Simulation summary

Q: What does DFT (LDA) give for Zr4CrZn3 (space group P4/mmm) (remark: doubtful: it includes the strain energy of another functional's geometry)?
A: The heat of formation is -0.15 eV per atom.

Q: What does DFT (LDA) give for Ti3FeCoIr (space group I4/mmm) (remark: doubtful: it includes the strain energy of another functional's geometry)?
A: The heat of formation is -0.59 eV per atom.

Q: What does BEEF-vdW give for AgInSeTe (space group R3m) (remark: doubtful: it includes the strain energy of another functional's geometry)?
A: The heat of formation is -0.25 eV per atom.

Q: What does hybrid DFT (HSE06) give for Au2Ag2Ga (space group C2/c)?
A: The heat of formation is -0.09 eV per atom.

Task: estimate the MACE-MPA-0 (machine-learned potential) result for Nb2Pt (space group I4/mcm).
Answer: heat of formation -0.38 eV per atom

Task: estimate the PET-MAD-S 1.6 (machine-learned potential) result for Au8In (space group C2/m).
Answer: heat of formation -0.05 eV per atom

Q: What does PET-OMAD-S (machine-learned potential) give for CdBe2Se3 (space group Cc)?
A: The heat of formation is -0.69 eV per atom.

Task: estimate the DFT-PBEsol result for ordered Zr0.5Ti0.5Si0.25Ge0.75Te (space group Fmm2).
Answer: heat of formation -0.75 eV per atom

Q: What does DFT (LDA) give for yttrium platinum borocarbide (space group I4/mmm) (remark: doubtful: it includes the strain energy of another functional's geometry)?
A: The heat of formation is -0.64 eV per atom.

Q: What does DFT (r2SCAN) give for Sr4Pd3AuZn4 (space group Pm)?
A: The heat of formation is -0.58 eV per atom.

Q: What does DFT-PBEsol give for MgY2 (space group Cmcm)?
A: The heat of formation is -0.07 eV per atom.

Task: estimate the PET-MAD-S 1.6 (machine-learned potential) result for ordered ScTe0.375Se0.625 (space group Imm2).
Answer: heat of formation -1.61 eV per atom